Calculated properties

Formula	Symmetry	Theory	Remark	Heat of formation [eV per atom]	expt.
tetragonal Hf4Ru3Zn	P4/mmm	DFT-LDA	doubtful: it includes the strain energy of another functional's geometry	-0.63	-
monoclinic CoHf4Pt3	Pm	DFT (PBEsol)	-	-0.92	-
CaPtSb2	P4/nmm	r2SCAN meta-GGA	-	-0.74	-
tetragonal ordered Cd0.25Zn0.5Hg0.25S	I-4	DFT (PBEsol)	-	-0.60	-
Mn3Co4Pt	P-4m2	DFT (PBEsol)	doubtful	-0.05	-
TaNbFe	Fmmm	SevenNet-l3i5 (machine-learned potential)	-	-0.12	-
tetragonal Ba2OSrTl	P4/mmm	LAK	-	-1.34	-
orthorhombic AuIn3Sr4	Pmm2	r2SCAN+rVV10	-	-0.58	-
monoclinic C34H24S2	C2/c	SCAN+rVV10	-	0.01	-
Ga2BNP2	Cm	SevenNet-l3i5 (machine-learned potential)	-	-0.28	-
rutile tin(IV) oxide	-	MS-B86bl	-	-1.55	formation enthalpy -138.8 kcal/mol (rutile)
monoclinic Au8Cd3	C2/m	r2SCAN+SOC	doubtful: it includes the strain energy of another functional's geometry	-0.15	-
tetragonal CoGaMn2	P4/mmm	DFT (PBEsol)	-	-0.05	-
Ge2SeTe	Pmn21	r2SCAN meta-GGA	doubtful: it includes the strain energy of another functional's geometry	-0.09	-
CdHg3MgSe5	C2221	MACE-MPA-0 (machine-learned potential)	-	-0.50	-
hexagonal AlCoTa	P-62m	r2SCAN meta-GGA	-	-0.33	-
tetragonal GeHfRu4Zn2	P4/mmm	HSE06 hybrid DFT	-	-0.39	-
cubic AuRh7	Fm-3m	DFT (PBEsol)	-	0.11	-
tetragonal LiNa2SbTe4	I-4	HSE06 hybrid DFT	doubtful: it includes the strain energy of another functional's geometry	-0.60	-
monoclinic Al4CoNb2	Cm	r2SCAN meta-GGA	-	-0.26	-
orthorhombic ordered Hg0.5Zn0.5S0.25Te0.75	Pmmm	GAM	-	0.16	-
SrRh2SiGe	P4/nmm	DFT (PBEsol)	-	-0.81	-
trigonal N3NbTiV	P3m1	DFT (PBEsol)	-	-1.40	-
rhombohedral AlAs6BiIn6	R3m	r2SCAN meta-GGA	-	-0.33	-